amorphous gallium zinc oxide with an atomic Ga:Zn ratio of 2:1, Zn atom (bonded to 3 O; 3.70 Å from the defect) at an O vacancy (charge +2; the missing O was bonded to 1 Ga and 2 Zn; nearest metals Ga at 1.9 Å, Zn at 2.9 Å, Ga at 2.9 Å, Zn at 3.0 Å and Zn at 3.1 Å) / LAK on r2SCAN geometries (remark: such values missed their lab check; a learned potential made the glass) / QCC C_Q for Zn-67 59.1 MHz
zinc-blende GaAs, point defect Sb_Ga, defect charge +1, spin magnetic moment 1 μB / DFT-r2SCAN / minimum antimony–arsenic separation r_min 2.67 Å / bond-stretching force constant k between Sb and its nearest As neighbor 5.6 eV/Å² / distance from Sb to each of its 2nd to 4th closest As neighbours 2.69 Å / Sb–As stretching force constant for the 2nd to 4th nearest As atoms 4.7 eV/Å²
Sc-doped polar orthorhombic (Pca2_1) Hf0.5Zr0.5O2 with Sc on 6.25% of cation sites, compensating vacancies on 1.56% and uncompensated vacancies on 3.12% of the O sites, at zero stress, single quasirandom Hf15Zr15Sc2O61 supercell without domain walls, tensor axes: 1 long axis, 3 along P (P = 0 in fluorite) / DFT-PBEsol (remark: not checked against measurements) / elastic tensor component C11 352 GPa / elastic tensor component C22 360 GPa / elastic tensor component C33 351 GPa / elastic tensor component C23 123 GPa / elastic tensor component C13 114 GPa / elastic tensor component C12 144 GPa
amorphous In-Ga-Zn-O (In:Ga:Zn = 3:1:2), O atom (bonded to 2 In and 2 Zn at 1.99 to 2.15 Å), defect-free quenched configuration #1 / r2SCAN with semicore states (remark: such values missed their lab check; a learned potential made the glass) / ¹⁷O quadrupolar coupling constant C_Q 1.71 MHz